{"compound": "AuSbSe", "space_group": "C2/m, monoclinic", "system": "4 GPa", "method": "r2SCAN", "cell length a [angstrom]": 11.66, "unit cell dimension b [angstrom]": 3.791, "lattice constant c [angstrom]": 6.768, "density [g/cm^3]": 9.190, "average distance from each atom to its closest neighbor [angstrom]": 2.586, "min. Sb–1NN distance [angstrom]": 2.640}
{"compound": "AuHf3", "space_group": "P4/mmm, tetragonal", "method": "HSE06", "DOS near EF (about ±0.2 eV) [states/eV per atom]": 0.478, "average Fermi velocity [10⁵ m/s]": 3.776}
{"compound": "SnTe", "space_group": "Pnma", "system": "+2.4% biaxial strain in the (100) plane", "method": "r²SCAN+rVV10", "elastic strain energy [meV atom⁻¹]": 7.641, "average in-plane stress (tensile positive) [GPa]": 1.499}
{"compound": "Mg2P2Pt5", "space_group": "P4/mmm, tetragonal", "method": "PBEsol", "formation energy per atom [eV atom⁻¹]": -0.71}